compound & symmetry & system & method & result \\
\hline
In$_2$ScAlN$_4$ & Cm & (010) slab, 5.2-Å-thick slab & HSEsol & electron affinity χ 3.6 eV \\
oP10-chromium tetraboride & - & (010) slab, 10.9-Å-thick slab & r2SCAN meta-GGA & computed band-gap energy 0.0 eV \\